Computed values

Co3Ni (001) surface in Pmmn, d_slab = 12.8 Å by GGA-PBEsol -> workfunction 4.92 eV